Simulation summary

[RPBE ΔSCF on r2SCAN+rVV10 geometries] bare Cu(111), surface Cu atom (bonded to 9 Cu, and to B and Br of the adsorbate; 0.1 Å above the adsorbate-free surface's top heavy atom; one of 3 alike) beside intact adsorbed BBr3, coverage 1.14 per nm² (remark: its lab check passed, but had no case like this; at best metastable, as a reacted form is lower): Cu 2p3/2 XPS peak position on a Fermi-referenced binding-energy scale calibrated with one measured line = 932.89 eV, copper 2p3/2 core-electron binding energy shift (ΔCEBE) from the same level in the substrate = 0.08 eV